Simulation summary

PET-OMat-S (machine-learned potential) gives Al-site Sn (Sn_{Al}) in Al1 As2 Ga1 In2 P2 in Fmm2, no. 42 (1 in 4) a substitution energy of 1.19 eV.

DFT (PBE) predicts that Cd substituting for Al in Pt3Al in I4/mcm (1 in 8) (remark: doubtful) has a substitution energy of 2.44 eV.

PET-OMat-S (machine-learned potential) predicts that Nb-site Bi (Bi_{Nb}) in Hf1 N2 Nb1 in P3̄m1, no. 164 (1 in 8) has a substitution energy of 5.75 eV.

DFT (PBEsol) predicts that Mg-site Y (Y_{Mg}) (site 1 of 3) in ordered Mg₀.₃₇₅Zn₀.₆₂₅O in P3m1, no. 156 (1 in 9) has a substitution energy of -0.56 eV.

RPBE predicts that Sn-site In (In_{Sn}) in Si2 Sn1 in I4̄m2, no. 119 (1 in 10) (remark: doubtful: it includes the strain energy of another functional's geometry) has a substitution energy of 0.64 eV.

DFT (PBE) gives Cl substituting for F in KAuF4 in I4/mcm (1 in 16) a substitution energy of 1.43 eV.

DFT (r2SCAN) gives Nb-site Ta (Ta_{Nb}) in Nb1 O2 in I4₁/a, no. 88 (1 in 8) (remark: doubtful: it includes the strain energy of another functional's geometry) a substitution energy of -0.77 eV.

DFT (PBE) gives Al-site Pb (Pb_{Al}) in ordered In₀.₂₅Al₀.₇₅As in P4̄3m, no. 215 (1 in 12) a substitution energy of 1.82 eV.

RPBE predicts that a B substitutional (B_{C}) in a sheet of C (1 in 32) (remark: doubtful: it includes the strain energy of another functional's geometry) has a substitution energy of 1.17 eV.

PET-OMAD-S (machine-learned potential) gives B substituting for Zn in CdZnSe2 in P-4m2 (1 in 8) a substitution energy of 2.36 eV.

DFT (r2SCAN) predicts that Ti-site vanadium in half-Heusler TiPtSn in F4̄3m, no. 216 (1 in 8) (remark: doubtful: it includes the strain energy of another functional's geometry) has a substitution energy of 1.65 eV.

DFT (PBE) gives Cu-site Ni (Ni_{Cu}) in Be8 Cd1 Cu2 Mg1 in P4̄m2, no. 115 (1 in 8) (remark: doubtful) a substitution energy of -1.03 eV.

PBE+D3(BJ) gives P substituting for S in CaS in F-43m (1 in 16) (remark: doubtful: it includes the strain energy of another functional's geometry) a substitution energy of 3.87 eV.

DFT (PBEsol) gives Si-site Al (Al_{Si}) (site 4 of 4) in ordered Zr₀.₅Ti₀.₅Si₂ in Amm2, no. 38 (1 in 20) a substitution energy of 0.13 eV.

DFT (LDA) gives La substituting for Y (site 1 of 2) in Y2Ni2SiTe in R3m (1 in 8) a substitution energy of 0.49 eV.

PET-OMAD-S (machine-learned potential) gives Mo-site Sn (Sn_{Mo}) (site 1 of 2) in Mo1 N1 in P6₃/mmc, no. 194 (1 in 16) a substitution energy of 3.85 eV.

PET-OMat-S (machine-learned potential) gives C-site N (N_{C}) (next to 1 Si) in C2 Hf1 Si1 in P3m1, no. 156 (1 in 16) a substitution energy of -2.80 eV.

DFT (PBE) gives Sb substituting for Ge (next to 4 Ge) in Ge3Si in R3m (1 in 21) a substitution energy of 0.78 eV.

DFT (LDA) gives Se-site Br (Br_{Se}) in Mo2 S2 Se1 Te1 in P3m1, no. 156 (1 in 4) (remark: doubtful: it includes the strain energy of another functional's geometry) a substitution energy of 0.93 eV.

DFT (r2SCAN) gives B-site O (O_{B}) (site 3 of 3) in hP12-WB₂ in P6₃/mmc, no. 194 (1 in 32) a substitution energy of 4.21 eV.

PET-MAD-S 1.6 (machine-learned potential) gives Te-site Sb (Sb_{Te}) in Pt1 S1 Te1 in P3̄m1, no. 164 (1 in 8) (remark: doubtful: it includes the strain energy of another functional's geometry) a substitution energy of 0.04 eV.

DFT (PBEsol) predicts that Zr substituting for Nb (site 1 of 2) in KLiNb2O6 in C2 (1 in 6) has a substitution energy of 0.83 eV.

PET-OMAD-S (machine-learned potential) gives Sb-site Pb (Pb_{Sb}) in La2 Sb1 in I4/mmm, no. 139 (1 in 10) a substitution energy of 1.19 eV.

DFT (PBEsol) predicts that Ag-site Au (Au_{Ag}) in Ag1 Cu4 Sm1 in F4̄3m, no. 216 (1 in 4) (remark: not the ground state) has a substitution energy of -0.61 eV.